DFT (PBEsol) gives a Pt<sub>3</sub>Ag<sub>5</sub>(110) slab (P4/mmm) (4.0 Å thin film) an E<sub>surf</sub> of 1.6 J/m2.

DFT (PBEsol) predicts that a Mg<sub>2</sub>InBi(100) slab (Pmmn) (10.6 Å thin film) (remark: doubtful: the cells may differ in a second way, such as a distortion that only some of them made, so their differences needn't come from the stated change) has an E<sub>surf</sub> of 0.4 J/m2.

DFT (r2SCAN) predicts that a TaMn<sub>4</sub>Al<sub>3</sub>(110) slab (P4/mmm) (8.5 Å thin film) has an E<sub>surf</sub> of 1.7 J/m2.

DFT-LDA gives a Sc<sub>8</sub>C<sub>2</sub>N<sub>3</sub>(110) slab (C2/m) (16.6 Å thin film) (remark: doubtful: it includes the strain energy of another functional's geometry) an E<sub>surf</sub> of 1.9 J/m2.

vdW-DF3-opt2 gives a BaSc<sub>2</sub>S<sub>3</sub>(11-20) slab (P-3m1) (9.5 Å thin film) (remark: doubtful: it includes the strain energy of another functional's geometry) an E<sub>surf</sub> of 1.0 J/m2.

DFT (PBEsol) predicts that a TaNbMoMn(110) slab (F-43m) (11.0 Å thin film) has an E<sub>surf</sub> of 3.0 J/m2.

DFT-LDA predicts that a Sc<sub>6</sub>Ge<sub>2</sub>PTe<sub>3</sub>(010) slab (C2/m) (17.7 Å thin film) (remark: doubtful: it includes the strain energy of another functional's geometry) has an E<sub>surf</sub> of 1.4 J/m2.

DFT (PBEsol) gives a TiNiAl<sub>2</sub>(001) slab (Cmcm) (12.5 Å thin film) an E<sub>surf</sub> of 2.4 J/m2.

r2SCAN+D3(BJ)+SOC predicts that a BaCuAs(100) slab (I4<sub>1</sub>md) (8.8 Å thin film) (remark: doubtful: it includes the strain energy of another functional's geometry) has an E<sub>surf</sub> of 1.0 J/m2.

DFT (r2SCAN) predicts that a FeCo<sub>4</sub>Pt<sub>5</sub>(110) slab (Pmmm) (8.6 Å thin film) has an E<sub>surf</sub> of 1.8 J/m2.

DFT (PBEsol) predicts that the (110) surface of HfTiNbSi6 (Imm2) (6.9 Å film) has an E<sub>surf</sub> of 1.7 J/m2.

SevenNet-0 (machine-learned potential) predicts that a Eu<sub>2</sub>O<sub>2</sub>S(10-11) slab (P-3m1) (5.9 Å thin film) has an E<sub>surf</sub> of 0.9 J/m2.

hybrid DFT (HSE06) gives the (11-20) Al₂AgPtTi₂ surface (P-6m2, #187) (4.4 Å film) (remark: doubtful: it includes the strain energy of another functional's geometry) an E<sub>surf</sub> of 1.7 J/m2.

DFT (PBEsol) predicts that a Sc<sub>4</sub>TiIr<sub>5</sub>(101) slab (P4/mmm) (12.2 Å thin film) has an E<sub>surf</sub> of 2.6 J/m2.

EAM (force field) predicts that a Pd<sub>2</sub>Au<sub>8</sub>Al(100) slab (C2/m) (20.7 Å thin film) has an E<sub>surf</sub> of 1.4 J/m2.

DFT (r2SCAN) predicts that a BaZrNb<sub>2</sub>O<sub>8</sub>(10-10) slab (P-3m1) (5.1 Å thin film) has an E<sub>surf</sub> of 1.8 J/m2.

DFT (PBEsol) predicts that a Ti<sub>4</sub>SiC<sub>2</sub>As(11-20) slab (P-6m2) (7.7 Å thin film) has an E<sub>surf</sub> of 2.4 J/m2.

hybrid DFT (HSE06) predicts that a Cu<sub>3</sub>Ge(100) slab (I4/mmm) (14.7 Å thin film) (remark: doubtful: it includes the strain energy of another functional's geometry) has an E<sub>surf</sub> of 1.2 J/m2.

DFT (r2SCAN) gives the (100) surface of FePtCu2 (I-4m2) (5.5 Å film) an E<sub>surf</sub> of 2.0 J/m2.

DFT (r2SCAN) predicts that the (010) surface of Pb5CdS6 (C2/m) (6.2 Å film) has an E<sub>surf</sub> of 0.6 J/m2.

DFT (PBEsol) gives a BaPtSi<sub>3</sub>(100) slab (I4mm) (6.6 Å thin film) an E<sub>surf</sub> of 1.0 J/m2.

DFT (PBEsol) gives a LiAlO<sub>2</sub>(110) slab (I4<sub>1</sub>/amd) (8.2 Å thin film) an E<sub>surf</sub> of 2.1 J/m2.

rMS-RPBEl predicts that a W<sub>2</sub>IrRh(100) slab (I4/mmm) (5.8 Å thin film) (remark: doubtful: it includes the strain energy of another functional's geometry) has an E<sub>surf</sub> of 3.6 J/m2.

DFT (r2SCAN) gives an IrCo<sub>2</sub>(001) slab (C2/m) (17.5 Å thin film) (remark: doubtful: it includes the strain energy of another functional's geometry) an E<sub>surf</sub> of 2.3 J/m2.

hybrid DFT (HSE06) gives the (110) surface of Ti5Mo (P-1) (7.9 Å film) (remark: doubtful: it includes the strain energy of another functional's geometry) an E<sub>surf</sub> of 2.5 J/m2.

DFT (PBEsol) predicts that the (001) surface of U2RhC2 (I4/mmm) (12.3 Å film) has an E<sub>surf</sub> of 2.3 J/m2.

WC gives a FeF<sub>2</sub>(110) slab (C2/m) (3.7 Å thin film) (remark: not the ground state; doubtful: it includes the strain energy of another functional's geometry) an E<sub>surf</sub> of 0.4 J/m2.

DFT (r2SCAN) gives a LiRaAgAs<sub>2</sub>(100) slab (I-4m2) (6.9 Å thin film) an E<sub>surf</sub> of 0.7 J/m2.

hybrid DFT (HSE06) gives a MgSc<sub>4</sub>PdCu<sub>2</sub>(11-20) slab (R-3m) (9.3 Å thin film) (remark: doubtful: it includes the strain energy of another functional's geometry) an E<sub>surf</sub> of 1.2 J/m2.

r2SCAN+D3(BJ)-ATM gives a CaIrO<sub>4</sub>(010) slab (P2<sub>1</sub>/c) (5.1 Å thin film) (remark: doubtful: it includes the strain energy of another functional's geometry) an E<sub>surf</sub> of 1.0 J/m2.

DFT (PBEsol) gives a MgCN<sub>2</sub>(11-20) slab (R-3m) (9.8 Å thin film) an E<sub>surf</sub> of 0.7 J/m2.

SevenNet-l3i5 (machine-learned potential) predicts that an AgCu<sub>2</sub>(110) slab (I4/mmm) (3.8 Å thin film) has an E<sub>surf</sub> of 1.2 J/m2.